{"compound": "V2CuC", "space_group": "R3m", "system": "lattice fixed to that of V2RhC", "method": "DFT-PBEsol", "phonon-limited in-plane resistivity ρab at 300 K [μΩ cm]": 41.98, "phonon-limited electrical resistivity ρc at 300 K [μΩ cm]": 46.92, "EPC constant λ": 0.631, "electron MFP at 300 K [nm]": 2.240}